Calculated properties

## Fm-3m Cu(111) on I-42d MgGeAs2(001)
r2SCAN+rVV10 results
shortest interfacial contact distance: 2.30 Å
interface dipole barrier: 0.241 eV

## tetragonal AgGaS<sub>2</sub>(110) grown on cubic LiBr(110)
r2SCAN+rVV10 with HSE06 band edges results
valence band lineup (film measured from the substrate): 1.70 eV
conduction band lineup (film measured from the substrate): -2.17 eV

## rhombohedral RbHoO<sub>2</sub>(0001) on top of hexagonal InGaO<sub>3</sub>(10-10)
r2SCAN+rVV10 results
interface separation energy: 0.403 J m-2
shortest interfacial contact distance: 3.21 Å
interface dipole barrier: -2.92 eV

## β-Ga<sub>1.5</sub>In<sub>0.5</sub>O<sub>3</sub>/β-In<sub>0.5</sub>Al<sub>0.5</sub>GaO<sub>3</sub> grown on β-In<sub>0.25</sub>Ga<sub>1.75</sub>O<sub>3</sub>(001)
a dielectric-dependent hybrid+SOC results
remark: this method failed a lab check: barrier for holes
valence band lineup (first layer measured from the second layer): -0.117 eV